Simulation summary

[DD-PBE0 on HSE06 geometries] corundum (aluminium oxide), C–Si complex (C_Al–Si_Al), charge +1, spin 1/2, about C3 symmetry, nucleus: Al with 6 O at 1.80 to 2.14 Å, 3.12 Å from the atom with the most spin, mean of 3 alike (remark: the isotropic part lacks core polarization): ²⁷Al isotropic hyperfine coupling constant = 14.5 MHz, ²⁷Al anisotropic hyperfine constant b (A∥ = a + 2b) = 1.44 MHz